First-principles data

MnRh4ZnGa2 (space group P4/mmm)
functional: r2SCAN
ρλ product along the least favorable axis: 15.6 ×10⁻¹⁶ Ω m²

Cr2NiRh5 (space group I4/mmm)
functional: r2SCAN
ρλ product along the least favorable axis: 6.07 ×10⁻¹⁶ Ω m²
transport spin polarization: 37 %